- GdAu6Si2 (I4/mmm): DFT (PBE) enthalpy of formation -0.36 eV/atom
- Bi2O2(SeO3) (Cmc21): r2SCAN meta-GGA enthalpy of formation -1.17 eV/atom [expt.: Bi2O2(SeO3) (Aem2): formation enthalpy -884.5 kJ/mol, or -1.146 eV/atom (298.15 K, determinations scatter widely, none recommended, decomposition vapour pressure)]